Crystal & Symmetry & System & Method & net Bader charge of bromine [e] & QTAIM atomic basin volume of Br [Å3] \\
\hline
RhSi & Pnma & Br migration by the interstitial mechanism, at rest Br takes a site of Si and pushes that atom out, at the highest saddle for diffusion in three dimensions, Br next to 3 Rh and 3 Si, host Si displaced off the lattice sites & DFT (r2SCAN) & -0.43 & 16.7 \\